Calculated properties

DFT (r2SCAN) gives substitutional O on the P site at the Ga-core 30° Shockley partial in gallium(III) phosphide (GaP) [F-43m] (Burgers vector 1/6⟨112⟩, line along ⟨110⟩, glide plane (111), core structure: glide set, with its core atoms paired along the line, one defect per 15.4 Å of line) (remark: not checked against measurements) a charge transition level ε(+1/0) in the bulk, relative to the VBM of 1.05 eV and a charge transition level ε(0/-1) in the bulk, relative to the VBM of 1.20 eV.
DFT (r2SCAN) predicts that C_i at the Si-terminated core of the 90° Shockley partial of a basal-plane dislocation in silicon carbide (SiC) [P63mc] (4H polytype, Burgers vector 1/3⟨1-100⟩, line along ⟨11-20⟩, glide plane (0001), core structure: glide set, with the single-period reconstruction, one defect per 12.3 Å of line) (remark: not checked against measurements) has a core-site defect level (+1/0) above bulk Ev of 1.08 eV, a core-site defect level (0/-1) above bulk Ev of 1.54 eV, a charge transition level ε(+2/+1) in the bulk, relative to the VBM of 0.63 eV, a charge transition level ε(+1/0) in the bulk, relative to the VBM of 1.13 eV, a charge transition level ε(0/-1) in the bulk, relative to the VBM of 2.22 eV and a charge transition level ε(-1/-2) in the bulk, relative to the VBM of 2.32 eV.
DFT (r2SCAN) predicts that the As vacancy in the core of the As-core 90° Lomer dislocation in gallium(III) arsenide (GaAs) [F-43m] (Burgers vector 1/2⟨110⟩, line along ⟨110⟩, glide plane (001), core structure: 5/7 ring, one defect per 16.0 Å of line) (remark: not checked against measurements; includes the potential of a charged line, which depends on the cell; the crystal between the cell's cores is strongly sheared) has a core-site defect level (+1/-1) above bulk Ev of 0.29 eV.
DFT (r2SCAN) gives interstitial Cu at the Te core of the Frank partial of interstitial type in CdTe [F-43m] (Burgers vector 1/3⟨111⟩, line along ⟨110⟩, fault plane (111), lowest core structure found, one defect per 18.5 Å of line) (remark: not checked against measurements; includes the potential of a charged line, which depends on the cell) a core-site defect level (+1/-1) above bulk Ev of 0.70 eV.
HSE06 on r²SCAN geometries predicts that interstitial Zr at the Frank partial of interstitial type in Si [Fd-3m] (Burgers vector 1/3⟨111⟩, line along ⟨110⟩, fault plane (111), core structure: 5/7 ring, with every atom fourfold, one defect per 15.4 Å of line) (remark: not checked against measurements) has a charge transition level ε(0/-1) in the bulk, relative to the VBM of 1.07 eV.
HSE06 on r²SCAN geometries gives the Zn vacancy at the threading screw (c-type) dislocation in zinc(II) oxide (ZnO) [P63mc] (b = [0001], line direction [0001], lowest-energy core found, one defect every 10.4 Å along the line) (remark: not checked against measurements) a charge transition level ε(-1/-2) in the bulk, relative to the VBM of 0.91 eV.
HSE06 on r²SCAN geometries predicts that a missing aluminum atom at the arsenic-terminated core of the 30° Shockley partial in aluminum arsenide (AlAs) [F-43m] (Burgers vector 1/6⟨112⟩, line along ⟨110⟩, glide plane (111), core structure: glide set, with its core atoms paired along the line, one defect per 16.1 Å of line) (remark: not checked against measurements; includes the potential of a charged line, which depends on the cell) has a core-site defect level (+1/-1) above bulk Ev of 0.92 eV and a core-site defect level (-1/-2) above bulk Ev of 0.95 eV.